First-principles data

We ran TASK on a Si dangling bond backed by C_2O in the interface region of SiO2 on the 3C-SiC(001) substrate (0.7 Å into the 3C-SiC from interface 1) (remark: one site in one model; one charge is only metastable; the same calculation in HSE06 failed its lab check) and found that its transition level above valence band of 3C-SiC (0/-1) is 2.85 eV.